Ca2InSbO6 (C2/m) | r2SCAN shifted to the HSE06 gap | refractive index in the long-wavelength limit: 1.91 | high-frequency relative permittivity: 3.64 | index of refraction at 589 nm: 1.94 | birefringence Δn at long wavelengths: 0.027 | Δn(589 nm): 0.027 | Abbe number (νd): 35
ordered HgGe0.5Si0.5P2 (I-4) | r2SCAN shifted to the HSE06 gap | refractive index in the long-wavelength limit: 3.44 | high-frequency relative permittivity: 11.9 | index of refraction at 589 nm: 4.28 | birefringence Δn at long wavelengths: 0.042 | Δn(589 nm): 0.072 | threshold energy for direct absorption of 1 per micrometer: 1.66 eV
HoCu3Fe4O12 (Im-3) | r2SCAN+U shifted to the HSE06 gap (remark: 4f levels left out) | refractive index in the long-wavelength limit: 2.84 | high-frequency relative permittivity: 8.07 | index of refraction at 589 nm: 4.12 | threshold energy for direct absorption of 1 per micrometer: 2.05 eV | calculated E_onset − Eg: 0.00 eV | threshold energy for direct absorption of 10 per micrometer: 2.18 eV
Hf3N4 (Fd-3m) | r2SCAN shifted to the HSE06 gap | refractive index in the long-wavelength limit: 2.72 | high-frequency relative permittivity: 7.38 | index of refraction at 589 nm: 2.97 | threshold energy for direct absorption of 1 per micrometer: 2.43 eV | calculated E_onset − Eg: 0.50 eV | threshold energy for direct absorption of 10 per micrometer: 2.66 eV
Sr2ZnSb2 (Ibam) | r2SCAN+rVV10 shifted to the HSE06 gap | refractive index in the long-wavelength limit: 3.19 | high-frequency relative permittivity: 10.2 | index of refraction at 589 nm: 4.09 | birefringence Δn at long wavelengths: 0.189 | Δn(589 nm): 0.521 | threshold energy for direct absorption of 1 per micrometer: 1.14 eV
KZnBe3F9 (P-6c2) | r2SCAN shifted to the HSE06 gap | refractive index in the long-wavelength limit: 1.35 | high-frequency relative permittivity: 1.81 | index of refraction at 589 nm: 1.35 | birefringence Δn at long wavelengths: 0.004 | Δn(589 nm): 0.004 | Abbe number (νd): 130
CaPtO3 (R-3) | r2SCAN shifted to the HSE06 gap | refractive index in the long-wavelength limit: 2.24 | high-frequency relative permittivity: 5.01 | index of refraction at 589 nm: 2.33 | birefringence Δn at long wavelengths: 0.177 | Δn(589 nm): 0.206 | Abbe number (νd): 18
C8H9NO (P-1) | r2SCAN+rVV10 shifted to the HSE06 gap | refractive index in the long-wavelength limit: 1.77 | high-frequency relative permittivity: 3.15 | index of refraction at 589 nm: 1.83 | birefringence Δn at long wavelengths: 0.494 | Δn(589 nm): 0.568 | Abbe number (νd): 20
BiAlRuO6 (P4_2nm) | r2SCAN shifted to the HSE06 gap | refractive index in the long-wavelength limit: 2.88 | high-frequency relative permittivity: 8.29 | index of refraction at 589 nm: 2.39 | birefringence Δn at long wavelengths: 0.833 | Δn(589 nm): 0.985 | threshold energy for direct absorption of 1 per micrometer: 1.50 eV
RbNb3O8 (Pmmn) | r2SCAN shifted to the HSE06 gap | refractive index in the long-wavelength limit: 1.96 | high-frequency relative permittivity: 3.84 | index of refraction at 589 nm: 2.01 | birefringence Δn at long wavelengths: 0.094 | Δn(589 nm): 0.099 | Abbe number (νd): 27
SrGe2F6 (C2/m) | r2SCAN+rVV10 shifted to the HSE06 gap | refractive index in the long-wavelength limit: 1.64 | high-frequency relative permittivity: 2.68 | index of refraction at 589 nm: 1.67 | birefringence Δn at long wavelengths: 0.145 | Δn(589 nm): 0.174 | Abbe number (νd): 30
Np(PO4)Cl (C2/m) | r2SCAN shifted to the HSE06 gap | refractive index in the long-wavelength limit: 1.89 | high-frequency relative permittivity: 3.55 | index of refraction at 589 nm: 1.93 | birefringence Δn at long wavelengths: 0.161 | Δn(589 nm): 0.185 | Abbe number (νd): 26
Pb2SeI2 (R-3m) | r2SCAN shifted to the HSE06 gap with spin–orbit coupling | refractive index in the long-wavelength limit: 3.15 | high-frequency relative permittivity: 9.94 | index of refraction at 589 nm: 4.19 | birefringence Δn at long wavelengths: 0.141 | Δn(589 nm): 0.338 | threshold energy for direct absorption of 1 per micrometer: 1.27 eV
C13H18N2O3Sn (P-1) | r2SCAN+rVV10 shifted to the HSE06 gap | refractive index in the long-wavelength limit: 1.84 | high-frequency relative permittivity: 3.39 | index of refraction at 589 nm: 1.94 | birefringence Δn at long wavelengths: 0.417 | Δn(589 nm): 0.563 | Abbe number (νd): 8.7
AgCoF4 (Cmmm) | r2SCAN+U shifted to the HSE06 gap | refractive index in the long-wavelength limit: 1.93 | high-frequency relative permittivity: 3.74 | index of refraction at 589 nm: 2.47 | birefringence Δn at long wavelengths: 0.647 | Δn(589 nm): 1.596 | threshold energy for direct absorption of 1 per micrometer: 2.23 eV
BiAlS3 (Ama2) | r2SCAN+rVV10 shifted to the HSE06 gap | refractive index in the long-wavelength limit: 2.62 | high-frequency relative permittivity: 6.89 | index of refraction at 589 nm: 2.85 | birefringence Δn at long wavelengths: 0.060 | Δn(589 nm): 0.070 | Abbe number (νd): 9.0
KNi2(SeO4)2(OH)·H2O (Cm) | r2SCAN+U shifted to the HSE06 gap | refractive index in the long-wavelength limit: 1.74 | high-frequency relative permittivity: 3.04 | index of refraction at 589 nm: 1.77 | birefringence Δn at long wavelengths: 0.038 | Δn(589 nm): 0.039 | Abbe number (νd): 46
TlCrF4 (C2/c) | r2SCAN+U shifted to the HSE06 gap | refractive index in the long-wavelength limit: 1.75 | high-frequency relative permittivity: 3.07 | index of refraction at 589 nm: 1.78 | birefringence Δn at long wavelengths: 0.014 | Δn(589 nm): 0.018 | Abbe number (νd): 38
NpGeBr6 (C2/m) | r2SCAN+rVV10 shifted to the HSE06 gap | refractive index in the long-wavelength limit: 2.20 | high-frequency relative permittivity: 4.84 | index of refraction at 589 nm: 2.53 | birefringence Δn at long wavelengths: 0.228 | Δn(589 nm): 0.767 | threshold energy for direct absorption of 1 per micrometer: 2.08 eV
C24H16Cl2CuN2O4 (P-1) | r2SCAN+rVV10 shifted to the HSE06 gap | refractive index in the long-wavelength limit: 1.78 | high-frequency relative permittivity: 3.18 | index of refraction at 589 nm: 1.83 | birefringence Δn at long wavelengths: 0.267 | Δn(589 nm): 0.293 | Abbe number (νd): 24
C6H15Cl3N3Sc (P2_1/m) | r2SCAN+rVV10 shifted to the HSE06 gap | refractive index in the long-wavelength limit: 1.62 | high-frequency relative permittivity: 2.61 | index of refraction at 589 nm: 1.64 | birefringence Δn at long wavelengths: 0.032 | Δn(589 nm): 0.034 | Abbe number (νd): 47
DyNiSb (F-43m) | r2SCAN shifted to the HSE06 gap (remark: 4f levels left out) | refractive index in the long-wavelength limit: 3.99 | high-frequency relative permittivity: 15.9 | index of refraction at 589 nm: 4.50 | threshold energy for direct absorption of 1 per micrometer: 1.54 eV | calculated E_onset − Eg: 1.09 eV | threshold energy for direct absorption of 10 per micrometer: 1.58 eV
potassium hexafluorobismuthate (Ia-3) | r2SCAN shifted to the HSE06 gap | refractive index in the long-wavelength limit: 1.48 | high-frequency relative permittivity: 2.20 | index of refraction at 589 nm: 1.50 | Abbe number (νd): 45 | threshold energy for direct absorption of 1 per micrometer: 5.67 eV | calculated E_onset − Eg: 0.27 eV
CsNaNbCl6 (P-31c) | r2SCAN+rVV10 shifted to the HSE06 gap | refractive index in the long-wavelength limit: 1.70 | high-frequency relative permittivity: 2.90 | index of refraction at 589 nm: 1.68 | birefringence Δn at long wavelengths: 0.033 | Δn(589 nm): 0.096 | threshold energy for direct absorption of 1 per micrometer: 1.73 eV
Fr3KF4 (Cmmm) | r2SCAN shifted to the HSE06 gap | refractive index in the long-wavelength limit: 1.56 | high-frequency relative permittivity: 2.43 | index of refraction at 589 nm: 1.57 | birefringence Δn at long wavelengths: 0.003 | Δn(589 nm): 0.003 | Abbe number (νd): 70
CaPbAc2O6 (P21/c) | r2SCAN shifted to the HSE06 gap | refractive index in the long-wavelength limit: 2.03 | high-frequency relative permittivity: 4.14 | index of refraction at 589 nm: 2.08 | birefringence Δn at long wavelengths: 0.030 | Δn(589 nm): 0.032 | Abbe number (νd): 29
Na7O2BrCl2 (I4/mmm) | r2SCAN shifted to the HSE06 gap | refractive index in the long-wavelength limit: 1.62 | high-frequency relative permittivity: 2.62 | index of refraction at 589 nm: 1.65 | birefringence Δn at long wavelengths: 0.001 | Δn(589 nm): 0.001 | Abbe number (νd): 24
Li2Ti2CoRhSn2 (P-4m2) | r2SCAN shifted to the HSE06 gap | refractive index in the long-wavelength limit: 4.34 | high-frequency relative permittivity: 18.8 | index of refraction at 589 nm: 6.84 | birefringence Δn at long wavelengths: 0.027 | Δn(589 nm): 1.024 | threshold energy for direct absorption of 1 per micrometer: 1.72 eV
α-antimony telluride | r2SCAN+rVV10 shifted to the HSE06 gap | refractive index in the long-wavelength limit: 6.20 | high-frequency relative permittivity: 38.4 | index of refraction at 589 nm: 5.54 | birefringence Δn at long wavelengths: 0.581 | Δn(589 nm): 2.151 | threshold energy for direct absorption of 1 per micrometer: 0.59 eV; vs measured: refractive index = 9 (trigonal), electronic permittivity = 50 (in the basal plane)
Ba2ZnCoO2Te2 (P3m1) | r2SCAN+rVV10 shifted to the HSE06 gap | refractive index in the long-wavelength limit: 2.26 | high-frequency relative permittivity: 5.12 | index of refraction at 589 nm: 2.39 | birefringence Δn at long wavelengths: 0.195 | Δn(589 nm): 0.276 | threshold energy for direct absorption of 1 per micrometer: 2.82 eV
KCuNiF6 (Ima2) | r2SCAN+U shifted to the HSE06 gap | refractive index in the long-wavelength limit: 1.76 | high-frequency relative permittivity: 3.11 | index of refraction at 589 nm: 2.14 | birefringence Δn at long wavelengths: 0.031 | Δn(589 nm): 0.239 | threshold energy for direct absorption of 1 per micrometer: 1.96 eV
Cs2Rb3TlF6 (C2/m) | r2SCAN shifted to the HSE06 gap | refractive index in the long-wavelength limit: 1.57 | high-frequency relative permittivity: 2.46 | index of refraction at 589 nm: 1.59 | birefringence Δn at long wavelengths: 0.007 | Δn(589 nm): 0.008 | Abbe number (νd): 46